compound	symmetry	case	theory	remark	result
Rb3Pa2O5F2	I4/mmm	-	hybrid DFT (HSE06)	-	largest unsigned sphere-projected magnetic moment among protactinium sites 0.42 μ_B
Tl(0001) on BaF2(110) (fluorite structure)	-	-	r2SCAN+rVV10	-	interlayer distance at the interface 2.99 Å
VWSb	I4/mmm, No. 139	-	r2SCAN + spin-orbit coupling	-	orbital magnetic moment of vanadium with spins along c 0.011 μ_B
Na<sub>6</sub>OsO<sub>6</sub>(O<sub>2</sub>)	P-1, No. 2	-	DFT (r2SCAN)	-	average volume per atom 12.3 Å3/atom
CaLaMg<sub>2</sub>Au<sub>4</sub>	P4/mmm, No. 123	-	DFT (r2SCAN)	-	magnitude of C<sub>Q</sub>(Au) 19.3 MHz; highest nuclear quadrupole resonance frequency of gold 10.3 MHz
pyrochlore yttrium dititanate	-	using the r²SCAN-relaxed structure	G0W0@HSE06	-	calculated direct gap E<sub>g</sub>^dir 5.05 eV
Ba<sub>4</sub>Pd<sub>2</sub>Au	I-42d, No. 122	197Au Mössbauer spectrum	DFT (r2SCAN)	-	Au Mössbauer ΔE<sub>Q</sub> -1.34 mm/s; electric field gradient (EFG) V<sub>zz</sub> at gold nuclei -12.7 ×10²¹ V/m²; Au-site field-gradient asymmetry parameter 0.00
LiFePtO<sub>4</sub>	Imma, No. 74	-	r2SCAN + spin-orbit coupling	-	orbital magnetic moment of iron with spins along c 0.025 μ_B; μ<sub>orb</sub> of Fe (spins ∥ a) 0.012 μ_B
CoCrS3	P21/m	-	r2SCAN + spin-orbit coupling	-	μ<sub>orb</sub> of Cr (spins ∥ b) -0.012 μ_B; orbital magnetic moment of cobalt with spins along [1 0 0.40] 0.005 μ_B; orbital magnetic moment of chromium with spins along [1 0 0.40] -0.013 μ_B
Fe<sub>4</sub>Co	I4/mmm, No. 139	-	r2SCAN + spin-orbit coupling	-	magnetic anisotropy constant K 0.0038 MJ/m³; magneto-crystalline anisotropy energy E<sub>MCA</sub> 0.0003 meV per magnetic atom
Ca12As6N	R-3	-	r2SCAN+rVV10	-	magnitude of C<sub>Q</sub>(N) 0.588 MHz; highest nuclear quadrupole resonance frequency of nitrogen 0.441 MHz
MgMn<sub>2</sub>Ga<sub>2</sub>	P4/mbm, No. 127	-	r2SCAN + spin-orbit coupling	-	magnetic anisotropy constant K 0.13 MJ/m³; magneto-crystalline anisotropy energy E<sub>MCA</sub> 0.031 meV per magnetic atom; μ₀H_a 0.31 T; magnetic hardness parameter √(K/(μ₀M_s²)) 0.40; theoretical maximum energy product 172 kJ/m³
TiCoPt	Cmcm, No. 63	-	DFT (r2SCAN)	-	electric field gradient (EFG) V<sub>zz</sub> at platinum nuclei -13.8 ×10²¹ V/m²; Pt-site field-gradient asymmetry parameter 0.83
MoSeS	P-6m2	-	r2SCAN + spin-orbit coupling	The undoped crystal's own electrons and holes change the coefficient by 10 μV/K or more up to 10¹⁸ per cm³ at 600 K and up to 10¹⁹ at 900 K, and the second set's often at heavier doping and lower temperature too. Those values hang on the gap, and on giving electrons and holes the same relaxation time. r2SCAN usually makes a gap too narrow. HSE06 gives these bands a gap of 0.97 eV	intrinsic conductivity per unit relaxation time (σ/τ) at T = 300 K 1.1e-05 ×10¹⁸ per Ω m s
GaN channel with a Sc<sub>0.8</sub>Si<sub>0.2</sub>O<sub>1.6</sub> dielectric	-	-	DFT (r2SCAN)	a learned potential made the glass	volumetric mass density of the gate dielectric 3.435 g cm⁻³; insulator ε<sub>∞</sub> 3.733
LiAg<sub>2</sub>AuBr<sub>6</sub>	P1, No. 1	197Au Mössbauer spectrum	r2SCAN+rVV10	-	Au Mössbauer ΔE<sub>Q</sub> -0.59 mm/s; electric field gradient (EFG) V<sub>zz</sub> at gold nuclei -5.26 ×10²¹ V/m²; Au-site field-gradient asymmetry parameter 0.58
GaSe/PbBi<sub>2</sub>Te<sub>4</sub> van der Waals heterostructure	-	-	HSE06 with a spin-orbit shift	-	calculated band gap of PbBi<sub>2</sub>Te<sub>4</sub> 0.449 eV; calculated band gap of GaSe 2.983 eV
Ag2CdO4	I41/a	interstitial Cd, in equilibrium with the phases into which the crystal would decompose	r2SCAN with HSE06 band edges	further charges may be stable	E<sub>form</sub> at the VBM (q = +2) 0.28 eV
Ag2HfF7	C2/c	-	r2SCAN shifted to the HSE06 gap	-	direct-transition absorption coefficient α(589 nm) 7.5 per μm; theoretical maximum power conversion efficiency of a 0.5 μm thick solar cell from direct absorption 19.3 %
monoclinic Bi<sub>2</sub>Se<sub>3</sub>O<sub>10</sub>(100)/orthorhombic Y<sub>3</sub>GaO<sub>6</sub>(110) interface	-	-	r2SCAN+rVV10 with HSE06 band edges	this method missed its lab check	conduction band offset E<sub>c</sub>(Bi<sub>2</sub>Se<sub>3</sub>O<sub>10</sub>) − E<sub>c</sub>(Y<sub>3</sub>GaO<sub>6</sub>) -1.79 eV
Sr<sub>3</sub>GaP<sub>3</sub>	Cmce, No. 64	-	HSE06 + spin-orbit coupling	-	intrinsic electrical conductivity in the a direction divided by the relaxation time at 600 K 4.7e-06 ×10¹⁸ per Ω m s; relaxation-time-normalized electrical conductivity of the undoped crystal parallel to the b axis at 600 K 6.5e-06 ×10¹⁸ per Ω m s; undoped electrical conductivity over relaxation time along the c axis at 600 K 8.9e-06 ×10¹⁸ per Ω m s
GaAl<sub>4</sub>Sb<sub>5</sub>	Imm2, No. 44	-	r2SCAN + spin-orbit coupling	The undoped crystal's own electrons and holes change the coefficient by 10 μV/K or more up to 10¹⁸ per cm³ at 900 K, and the second set's often at heavier doping and lower temperature too. Those values hang on the gap, and on giving electrons and holes the same relaxation time. r2SCAN usually makes a gap too narrow. HSE06 gives these bands a gap of 1.38 eV	thermopower S (undoped, b direction, 900 K) 39 uV/K
SrCa3Ni8	R3m	-	r2SCAN + spin-orbit coupling	-	magnetic anisotropy constant K 0.0037 MJ/m³; magneto-crystalline anisotropy energy E<sub>MCA</sub> 0.0005 meV per magnetic atom
CsRbAuCl	R3m, No. 160	197Au Mössbauer spectrum	r2SCAN+rVV10	-	Au Mössbauer ΔE<sub>Q</sub> 0.20 mm/s; electric field gradient (EFG) V<sub>zz</sub> at gold nuclei 1.85 ×10²¹ V/m²; Au-site field-gradient asymmetry parameter 0.00